- Ac2CuRuO6 (I4/m): r2SCAN+U theoretical band gap E_g 0.0 eV
- Ca2In9Ga (P4/mmm): r²SCAN L* 94, CIELAB a* (+ red, − green) 0.00, colour coordinate b* 2, chroma in the CIE L*a*b* colour space 2
- Y4ScIn2 (R-3m): r²SCAN ħω_p (intraband, unscreened) 2.23 eV, minimum unscreened plasma energy over polarizations 2.07 eV, lowest volume plasmon energy E_p 12.35 eV, α_s (opaque sample) 50 %, T_vis of a 10 nm film 32 %, bandwidth of hyperbolic dispersion 0.00 eV
- Na2TlLaCl6 (R3): r2SCAN+rVV10 ΔE_f -2.2 eV/atom
- CeYBr5 (P2_1/m): r2SCAN+rVV10 N_V (300 K) 3.1e+20 per cm³, VB1–VB2 splitting in the spin channel of the VBM 0.00 eV
- LiAc2PuS5 (Cmc2_1): r²SCAN zz component of the Li electric-field-gradient tensor in its principal axis system 0.147 ×10²¹ V/m², EFG asymmetry parameter η at the Li site 0.41, magnitude of C_Q(Li) 0.142 MHz, max. NQR freq. (Li) 0.073 MHz
- CrFeAs2 (Pnnm): r²SCAN density of states at the Fermi energy 0.49 per eV per atom
- Cs2HgMoCl6 (R-3m): r2SCAN+U+rVV10 average Bader volume of Cs 39.6 Å^3, average Bader volume of Hg 25.4 Å^3, average Bader volume of Mo 14.0 Å^3, average Bader volume of Cl 31.2 Å^3